Calculated properties

Q: What does PBEsol give for a Na-for-Ca substitution in a sheet of CaTlBr3 (site fraction 1/6)?
A: The substitution energy is 3.61 eV.

Q: What does PBEsol give for Mn substituting for Cu (site 1 of 2) in YbCu2 (P63/mmc) (1 in 24)?
A: The substitution energy is 0.95 eV.

Task: estimate the HSE06 result for a Ti-for-vanadium substitution (site 2 of 2) in YInV2O8 (I-4m2) (site fraction 1/8) (remark: doubtful: it includes the strain energy of another functional's geometry).
Answer: substitution energy 1.79 eV

Q: What does PBEsol give for a Cu-for-Zn substitution in LaPt4Zn (Cmmm) (site fraction 1/6)?
A: The substitution energy is 0.73 eV.

Q: What does HSE06 give for an In-for-Cu substitution in chalcopyrite copper aluminum diselenide (site fraction 1/10)?
A: The substitution energy is 1.97 eV.

Task: estimate the PBEsol result for Cl substituting for N in Ti4SnSiN2 (P-6m2) (1 in 8).
Answer: substitution energy 4.01 eV

Task: estimate the r2SCAN result for an Ag-for-Ga substitution in V2GaC (P63/mmc) (site fraction 1/8).
Answer: substitution energy 1.34 eV

Q: What does HSE06 give for a Na-for-Sr substitution in SrRuIr2Ga4 (R-3m) (site fraction 1/4)?
A: The substitution energy is 1.63 eV.

Q: What does LDA give for a Pb-for-vanadium substitution in V3Co (Pm-3n) (site fraction 1/24) (remark: doubtful: it includes the strain energy of another functional's geometry)?
A: The substitution energy is 2.09 eV.

Q: What does PBEsol give for Si substituting for Al in TaFe2Al (P4/mmm) (1 in 8)?
A: The substitution energy is -0.23 eV.

Task: estimate the r2SCAN+SOC result for a Zr-for-Nb substitution (site 3 of 5) in Nb14VSn (P4/mmm) (site fraction 1/28).
Answer: substitution energy 0.26 eV

Q: What does PBEsol give for an Au-for-Pt substitution in PtZn7 (Fm-3m) (site fraction 1/4) (remark: doubtful)?
A: The substitution energy is 1.05 eV.

Task: estimate the PET-OMAD-S (machine-learned potential) result for an As-for-Hg substitution (site 1 of 2) in Cd4Hg2SSe5 (R3) (site fraction 1/4).
Answer: substitution energy 1.44 eV

Q: What does r2SCAN give for As substituting for Sn in Y2ZnSn (P-1) (1 in 8)?
A: The substitution energy is -1.16 eV.

Task: estimate the r2SCAN result for Cu substituting for Zn in Zr3Pd3Zn2Al (Cm) (1 in 12).
Answer: substitution energy 0.53 eV

Q: What does LDA give for a N-for-P substitution (site 3 of 4) in AlB3P4 (R3m) (site fraction 1/16) (remark: doubtful: it includes the strain energy of another functional's geometry)?
A: The substitution energy is -3.05 eV.